Computed values

- 4H-Ag (space group P63/mmc), +2.4% biaxial strain in the (0001) plane: DFT-PBEsol ε⊥ (normal to the (0001) plane) -1.909 %
- InGaAl2O6 (space group R3, No. 146), -0.75% isotropic strain within the (0001) plane: DFT-PBEsol ε⊥ (normal to the (0001) plane) 0.521 %
- ordered Mg0.5Zn0.5O (space group P3m1, No. 156), +2.4% isotropic strain within the (0001) plane: DFT-PBE ε⊥ (normal to the (0001) plane) -2.769 %
- Hg2PBr (space group R3m, No. 160), +3% isotropic strain within the (0001) plane: PBE+D3(BJ) ε⊥ (normal to the (0001) plane) -1.712 %
- NbWS4 (space group P-6m2, No. 187), +4.5% isotropic strain within the (0001) plane: PBE+D3(BJ) ε⊥ (normal to the (0001) plane) -1.068 %
- Hf2Zr2SnS10 (space group P-3m1), +0.75% biaxial strain in the (0001) plane: PBE+D3(BJ) ε⊥ (normal to the (0001) plane) -0.356 %
- TaNb5C6 (space group P-6), +1% biaxial strain in the (0001) plane: DFT-r2SCAN ε⊥ (normal to the (0001) plane) -0.867 %
- InAlO3 (space group P6_3/mmc, No. 194), -2% isotropic strain within the (0001) plane: DFT-PBEsol ε⊥ (normal to the (0001) plane) 1.714 %
- CaMg14Nb (space group P-6m2, No. 187), -0.8% isotropic strain within the (0001) plane: DFT-PBEsol ε⊥ (normal to the (0001) plane) 0.324 %
- Zr2Ti2CN3 (space group R-3m, No. 166), +0.75% isotropic strain within the (0001) plane: DFT-r2SCAN ε⊥ (normal to the (0001) plane) -0.507 %
- NiBr2 (space group R-3m), +0.8% biaxial strain in the (0001) plane: PBE+D3(BJ) ε⊥ (normal to the (0001) plane) -0.508 %
- K4ZnP2 (space group R-3m, No. 166), +1% isotropic strain within the (0001) plane: DFT-PBE ε⊥ (normal to the (0001) plane) -0.339 %
- NbWS3Se (space group P3m1, No. 156), -2.4% isotropic strain within the (0001) plane: PBE+D3(BJ) ε⊥ (normal to the (0001) plane) 0.559 %
- ordered Ge1.5Si1.5N4 (space group R3, No. 146), -3.6% isotropic strain within the (0001) plane: DFT-PBE ε⊥ (normal to the (0001) plane) 1.911 %
- Cd5ZnO6 (space group P-3m1), +3% biaxial strain in the (0001) plane: DFT-PBEsol ε⊥ (normal to the (0001) plane) -3.185 %
- Co2Cu (space group P-3m1, No. 164), -1.5% isotropic strain within the (0001) plane: DFT-PBEsol ε⊥ (normal to the (0001) plane) 0.854 %
- TaSi5C6 (space group P3m1, No. 156), +2% isotropic strain within the (0001) plane: DFT-PBE ε⊥ (normal to the (0001) plane) -0.618 %
- Bi2Sb4Te9 (space group P-3m1, No. 164), -3% isotropic strain within the (0001) plane: r2SCAN+D3(BJ) ε⊥ (normal to the (0001) plane) 3.341 %
- CdTiN2 (space group R-3m, No. 166), +0.8% isotropic strain within the (0001) plane: DFT-PBEsol ε⊥ (normal to the (0001) plane) -0.592 %
- In3Te4 (space group R-3m, No. 166), +1.6% isotropic strain within the (0001) plane: PBE+D3(BJ) ε⊥ (normal to the (0001) plane) -1.866 %
- 3R-gallium selenide, +1% isotropic strain within the (0001) plane: PBE+D3(BJ) ε⊥ (normal to the (0001) plane) -0.671 %
- beta-silicon nitride, -0.8% isotropic strain within the (0001) plane: DFT-PBEsol ε⊥ (normal to the (0001) plane) 0.358 %
- Hf2TaS3Se3 (space group P3m1), -1.2% biaxial strain in the (0001) plane: PBE+D3(BJ) ε⊥ (normal to the (0001) plane) 0.444 %
- RuCo3GeSi3 (space group R3, No. 146), +0.75% isotropic strain within the (0001) plane: DFT-PBEsol ε⊥ (normal to the (0001) plane) -0.616 %
- Ga2Al2Sb3P (space group P3m1, No. 156), +3% isotropic strain within the (0001) plane: DFT-PBEsol ε⊥ (normal to the (0001) plane) -1.337 %
- Li3Fe3PdO8 (space group R-3m, No. 166), +0.8% isotropic strain within the (0001) plane: DFT-r2SCAN ε⊥ (normal to the (0001) plane) -0.522 %
- Sc4Al3N7 (space group R-3m), +2% biaxial strain in the (0001) plane: DFT-r2SCAN ε⊥ (normal to the (0001) plane) -0.677 %
- CdI2-type platinum diselenide, +1.5% isotropic strain within the (0001) plane: PBE+D3(BJ) ε⊥ (normal to the (0001) plane) -1.971 %
- La2Au2SnAs (space group P-6m2, No. 187), -2% isotropic strain within the (0001) plane: DFT-PBE ε⊥ (normal to the (0001) plane) 3.201 %
- dhcp aluminum, +2% isotropic strain within the (0001) plane: DFT-PBEsol ε⊥ (normal to the (0001) plane) -1.460 %
- Ca2Cd2AlAs (space group P-6, No. 174), -0.5% isotropic strain within the (0001) plane: DFT-PBEsol ε⊥ (normal to the (0001) plane) 0.451 %
- Ge3Si7 (space group R3m), +3% biaxial strain in the (0001) plane: DFT-PBE ε⊥ (normal to the (0001) plane) -1.025 %